We ran PET-MAD-S 1.6 (machine-learned potential) on $\mathrm{La_{Y}}$ in YAuO$_{2}$ (space group P6$_{3}$/mmc, no. 194) (1 of 8 replaced) and found that its substitution energy is 0.6 eV.

We ran PET-OMat-S (machine-learned potential) on a neutral Au-on-K antisite in RbKAuP (space group Ama2) (32-atom cell, from the pure elements) and found that its ΔE$_{f}$ is 0.4 eV.

We ran r2SCAN on $\mathrm{Ba_{Fr}}$ (next to 3 Cl and 3 H) in Fr$_{3}$HCl$_{2}$ (space group P-3m1, no. 164) (1 of 12 replaced) and found that its mean distance between the dopant and its 6 nearest neighbours is 2.900 Å and its ΔV/V (per-atom volumes) is 1.263 %.

When HfTaS2Se2 (space group P2/m) is calculated with r2SCAN+rVV10, the electronic DOS in a window of about ±0.4 eV centered on the Fermi energy is 0.361 states/eV per atom.

We ran r2SCAN on TiPtAuCu (space group I-4m2, no. 119) and found that its enthalpy of formation is -0.5 eV atom⁻¹.

When a neutral Ta vacancy (site 1 of 3) in HfTa5C5 (space group C2/m) (33-atom cell) is calculated with PBEsol, the electronic DOS in a window of about ±0.4 eV centered on the Fermi energy is 0.295 states/eV per atom.

When neutral $\mathrm{V_{Mg}}$ in SrMg$_{2}$Au$_{4}$Al (space group R-3m, no. 166) (calculated in a cell of 32 atoms) is calculated with r2SCAN, the electronic DOS in a window of about ±0.4 eV centered on the Fermi energy is 0.336 states/eV per atom.

When $\mathrm{Zn_{Mg}}$ (site 2 of 2) in Mg$_{2}$SiO$_{4}$ (space group P-3m1, no. 164) (1 of 12 replaced) is calculated with PBEsol, the calculated widest gap in the density of states around E$_{F}$ is 4.178 eV and the calculated highest occupied to lowest unoccupied eigenvalue gap is 4.178 eV. Experiment gives undoped Mg2SiO4 (forsterite, Pnma) a band gap of 8.4 eV (single crystal).

We ran r2SCAN on IrF$_{3}$(10-10) (space group R-3c, no. 167) (film thickness 4.3 Å) and found that its surface formation energy is 1.1 J/m^2.

We ran LDA on the (010) surface of AgSn5 (space group Cmmm) (14.7 Å film) (remark: doubtful) and found that its electronic DOS in a window of about ±0.2 eV centered on the Fermi energy is 0.452 states/eV per atom.

We ran PBEsol on neutral $\mathrm{V_{N}}$ (next to 1 Mo, 2 Ti and 3 Zr) in Zr$_{3}$TiMo$_{2}$N$_{6}$ (space group P-1, no. 2) (calculated in a cell of 36 atoms) and found that its electronic DOS in a window of about ±0.4 eV centered on the Fermi energy is 0.456 states/eV per atom.

When MoO2 (space group Fm-3m) is calculated with PBEsol, the largest local magnetic moment (spin contribution) is 1.401 Bohr magnetons.

We ran r2SCAN on $\mathrm{Ta_{Ti}}$ in L12 TiIr$_{3}$ (space group Pm-3m, no. 221) (1 of 8 replaced) and found that its lattice parameter along the a axis is 3.857 Å, its mean distance between the dopant and its 12 nearest neighbours is 2.737 Å and its ΔV/V (per-atom volumes) is 0.491 %.

We ran r2SCAN+rVV10 on the (11-20) surface of WRuNiSi3 (space group R3m) (5.8 Å film) and found that its electron work function is 4.7 eV.

We ran LDA (VWN) on ScIn$_{2}$GaN$_{4}$ (space group C2/m, no. 12) and found that its calculated direct band gap is 1.263 eV.

We ran rVV10 on NbMoS$_{3}$Se (space group Pm, no. 6) and found that its bulk elastic modulus is 53 GPa.

When HfSnGe$_{2}$O$_{8}$(100) (space group Imm2, no. 44) (film thickness 9.8 Å) is calculated with PBEsol, the IP is 7.2 eV.

We ran DD-RSH-CAM on Ag substituting for Na (site 1 of 2) in Na2Li2NpO5 (space group Cm) (1 in 8) and found that its calculated highest occupied to lowest unoccupied eigenvalue gap is 4.897 eV, its net magnetic moment of the simulation cell (spin only) is 4 Bohr magnetons and its largest local magnetic moment (spin contribution) is 1.510 Bohr magnetons.

When Li substituting for Zn in ZrZnInAl (space group Pmmm) (1 in 8) is calculated with r2SCAN, the substitution energy is -0.1 eV.

We ran PBEsol on neutral $\mathrm{V_{Br}}$ in Tl$_{2}$MnCl$_{2}$Br$_{4}$ (space group I4/mmm, no. 139) (36-atom supercell, referenced to the pure elements) and found that its ΔE$_{f}$ is 0.7 eV.

We ran PBEsol on Y$_{2}$Co$_{2}$IrRh (space group C2/m, no. 12) (remark: not the ground state) and found that its enthalpy of formation is -0.5 eV atom⁻¹.

When Ni$_{3}$Cu (space group C2/m, no. 12) is calculated with PBEsol, the volume is 11 Å^3/atom.

When Mn$_{2}$Fe$_{3}$Co$_{4}$Ni$_{3}$ (space group Cm, no. 8) is calculated with PBEsol (remark: doubtful), the electronic DOS in a window of about ±0.4 eV centered on the Fermi energy is 1.370 states/eV per atom, the spin polarization P close to the Fermi level is -10.33 % and the largest local magnetic moment (spin contribution) is 2.262 Bohr magnetons.

When $\mathrm{Cl_{F}}$ (site 2 of 3) in Ba$_{2}$F$_{5}$ (space group Ibam, no. 72) (10% Cl substitution) is calculated with LDA, the electronic DOS in a window of about ±0.4 eV centered on the Fermi energy is 0.387 states/eV per atom.

When Co substituting for Ni in Y2NiN2 (space group I4/mmm) (1 in 5) is calculated with r2SCAN, the substitution energy is 0.4 eV.

We ran HSE06 on KHSe$_{3}$(100) (space group P-1, no. 2) (film thickness 12.6 Å) and found that its IP is 5.3 eV.

We ran r2SCAN on MnCu$_{3}$Al$_{4}$(110) (space group P4/mmm, no. 123) (film thickness 10.3 Å) and found that its electron work function is 4.5 eV.

We ran r2SCAN on neutral $\mathrm{V_{Li}}$ (4-fold site) in Li$_{3}$Tl$_{2}$Br$_{5}$ (space group C2/m, no. 12) (calculated in a cell of 30 atoms) and found that its calculated widest gap in the density of states around E$_{F}$ is 3.617 eV and its calculated highest occupied to lowest unoccupied eigenvalue gap is 0.000 eV.

When $\mathrm{Cd_{Nb}}$ in monoclinic AlNbO$_{4}$ (25% Cd substitution) is calculated with DD-r2SCANH (remark: doubtful), the calculated widest gap in the density of states around E$_{F}$ is 3.373 eV.

When the (001) surface of Mo3Al2C (space group P4132) (6.8 Å film) is calculated with r2SCAN+SOC (remark: doubtful: it includes the strain energy of another functional's geometry), the surface formation energy is 2.5 J/m^2.

We ran rev-vdW-DF2 on a sheet of CrOCl (space group Pmmn) (2 layers) and found that its IP is 5.8 eV.

We ran HSE06 on InTaO$_{4}$(100) (space group Cmmm, no. 65) (film thickness 6.8 Å) and found that its mean nearest-neighbour (NN) spacing is 1.908 Å, its slab thickness between the outermost nuclei is 6.796 Å and its shortest nearest-neighbor distance is 1.772 Å.